Computed values

indium gallium zinc oxide (space group P2/m, No. 10), complex formed by a fluorine atom occupying an oxygen lattice site and fluorine in an interstitial position, with its cations ordered, on the O site with 2 Ga + 2 Zn neighbours at a mean 1.99 Å, net spin 1 μB at charge +1 and 0 μB at charge 0 | HISS (remark: such values missed their lab check) | PL FWHM (0 K, electron capture, initial charge +1): 0.58 eV
aqueous oxidation of the Si-B bond of SiH2(OH)-BH3⁻ (a cluster model of boron-doped silicon) by H2O2 with F⁻, 3 further explicit waters, etchant at 1 mol/L, its parts already together, one-step oxidation | B3LYP-D4/C-PCM (remark: this method missed its lab check; continuum solvation is poor at so high a charge) | ΔG at 25 °C from the lower to the upper of the two points defining the ωB97M-V barrier: 128.4 kJ mol⁻¹
amorphous mixed oxide of indium, gallium and zinc in the atomic proportions 1:4:1, random O atom, defect-free | LAK with a full core hole on r²SCAN geometries (remark: such values missed their lab check; a learned potential made the glass) | site-averaged O K-edge XANES centroid for O coordinated by 1 In + 2 Ga + 1 Zn (3 sites, range 528–548 eV, broadening 1 eV, aligned to the experimental ZnO peak): 538.57 eV | site-averaged O K-edge XANES centroid for O coordinated by 1 In + 1 Ga + 1 Zn (4 sites, range 528–548 eV, broadening 1 eV, aligned to the experimental ZnO peak): 538.58 eV
hydrogenated silicon-rich silicon nitride (SRN, a-SiN:H, H atomic fraction 13%) represented by Si52N56H16, reaction Si-Si + HCl → Si-Cl + H-Si of one molecule with one Si-Si bond, at one 2.28 Å bond picked as typical, with the attacked Si bonded to 2 N and 2 Si, and the leaving Si to 2 N and 2 Si at angles of 86°, 102° and 119° to the bond | PBE0-D3(BJ) on r²SCAN+rVV10 geometries (remark: the glass is a bond-switching model; the attacked bond doesn't fully break) | theoretical Γ-point band gap of the product supercell: 3.93 eV